DFT results

CaPdBi (F-43m)
functional: r2SCAN+rVV10
density: 7.80 g cm⁻³
cohesion energy: 3.84 eV per atom
density of states at the Fermi level: 0.715 per eV per atom

LuCuOSe (P4/nmm)
functional: r2SCAN+rVV10
density: 8.87 g cm⁻³
decomposition energy (negative if stable): 33 meV atom⁻¹
cohesion energy: 5.69 eV per atom

YCo$_{3}$B$_{2}$ (P6/mmm, no. 191)
functional: r²SCAN
density: 7.42 g cm⁻³
decomposition energy (negative if stable): 34 meV atom⁻¹
cohesion energy: 5.52 eV per atom
density of states at the Fermi level: 0.32 per eV per atom

CdPbI3 (P-31m, #162)
functional: r2SCAN+rVV10
density: 5.72 g cm⁻³
decomposition energy (negative if stable): 110 meV atom⁻¹
cohesion energy: 2.30 eV per atom